Calculated properties

Compound  Space group  Theory  Result
monoclinic Ir2B3  C2/m, no. 12  DFT (r2SCAN)  unscreened free-carrier plasma energy ħω_p 3.80 eV; lowest bare plasma energy over all polarisations 3.12 eV; percentage of solar radiation absorbed by an opaque slab 51 %; luminous transmittance of a 10 nm thick film 27 %; bandwidth of hyperbolic dispersion 0.00 eV; average imaginary part of the interband relative permittivity (800–2500 nm) 20
SrMg4In4  P42/nmc  DFT (r2SCAN)  unscreened free-carrier plasma energy ħω_p 3.50 eV; lowest bare plasma energy over all polarisations 1.68 eV; lowest plasmon frequency 10.80 eV; localised surface plasmon Q factor (−ε1/ε2) for 633 nm light 0.58; percentage of solar radiation absorbed by an opaque slab 28 %; luminous transmittance of a 10 nm thick film 17 %
La2Pt4GaGe3  P-4m2  DFT (r2SCAN)  unscreened free-carrier plasma energy ħω_p 4.22 eV; lowest bare plasma energy over all polarisations 2.20 eV; lowest plasmon frequency 13.99 eV; localised surface plasmon Q factor (−ε1/ε2) for 633 nm light 0.27; percentage of solar radiation absorbed by an opaque slab 42 %; luminous transmittance of a 10 nm thick film 39 %
cubic MnAgAuZn  F-43m, no. 216  DFT (r2SCAN)  unscreened free-carrier plasma energy ħω_p 7.73 eV; localised surface plasmon Q factor (−ε1/ε2) for 633 nm light 2.6; percentage of solar radiation absorbed by an opaque slab 23 %; luminous transmittance of a 10 nm thick film 56 %; average imaginary part of the interband relative permittivity (800–2500 nm) 21